Computed values

Mg14ZnNiO16 [P4/mmm, tetragonal] was studied in r²SCAN+U and HSE06, where its band center of the strongest IR absorption equals 401 1/cm, its infrared intensity IIR of the strongest IR-active phonon equals 9279 km/mol, its summed IR intensity ΣI_IR equals 19061 km/mol and its highest LO frequency of the IR-active modes equals 707 1/cm.
Within r²SCAN+U and HSE06, CaNiGe2O6 [C2/c] is found to have a band center of the strongest IR absorption of 764 1/cm, an infrared intensity IIR of the strongest IR-active phonon of 958 km/mol, a summed IR intensity ΣI_IR of 5769 km/mol and a highest LO frequency of the IR-active modes of 877 1/cm.
C9H20Br5N [I-4, tetragonal] was studied in r²SCAN+rVV10 and r²SCAN, where its band center of the strongest IR absorption equals 628 1/cm, its infrared intensity IIR of the strongest IR-active phonon equals 182 km/mol, its summed IR intensity ΣI_IR equals 1386 km/mol and its highest LO frequency of the IR-active modes equals 3138 1/cm.
TlTbTe2 [R-3m, rhombohedral] was studied in r²SCAN+rVV10 and r²SCAN, where its band center of the strongest IR absorption equals 106 1/cm, its infrared intensity IIR of the strongest IR-active phonon equals 522 km/mol, its summed IR intensity ΣI_IR equals 771 km/mol and its highest LO frequency of the IR-active modes equals 161 1/cm.
RbNaTiO3 [C2/c, monoclinic] was studied in r²SCAN, where its band center of the strongest IR absorption equals 355 1/cm, its infrared intensity IIR of the strongest IR-active phonon equals 1433 km/mol, its summed IR intensity ΣI_IR equals 3842 km/mol and its highest LO frequency of the IR-active modes equals 863 1/cm.
SrCuScTeS2 [Cmcm, orthorhombic] was studied in r²SCAN, where its band center of the strongest IR absorption equals 186 1/cm, its infrared intensity IIR of the strongest IR-active phonon equals 1100 km/mol, its summed IR intensity ΣI_IR equals 2670 km/mol and its highest LO frequency of the IR-active modes equals 322 1/cm.
InS [Pnnm] was studied in r²SCAN, where its band center of the strongest IR absorption equals 229 1/cm, its infrared intensity IIR of the strongest IR-active phonon equals 289 km/mol, its summed IR intensity ΣI_IR equals 806 km/mol and its highest LO frequency of the IR-active modes equals 322 1/cm.
C10H26O6P2Sn [P-1, triclinic] was studied in r²SCAN+rVV10 and r²SCAN, where its band center of the strongest IR absorption equals 1166 1/cm, its infrared intensity IIR of the strongest IR-active phonon equals 1474 km/mol, its summed IR intensity ΣI_IR equals 7484 km/mol and its highest LO frequency of the IR-active modes equals 3129 1/cm.